## yttrium-doped GaAs (F-43m) with a dopant concentration of 3.4×10²⁰ atoms/cm³ (1.56% of the gallium replaced), periodically doped with neutral impurities, r2SCAN cell parameters from before doping, excluding SOC
TASK on r²SCAN geometries results
remark: not checked against measurements
mean energy of the Y d level in the conduction band (above the valence band edge): 2.79 eV
bottom of the Y d level in the conduction band (above the valence band edge): 2.73 eV
top of the Y d level in the conduction band (above the valence band edge): 2.86 eV
filling of the Y d level in the conduction band: 0.0 %
share on Y of the Y d level in the conduction band: 31 %